{"compound": "lanthanum bismuth oxide (La6BiO12)", "space_group": "No. 148", "system": "point defect N_O (next to 1 Bi), on 1 of 24 sublattice sites", "method": "PBEsol", "substitution energy [eV]": 5.00}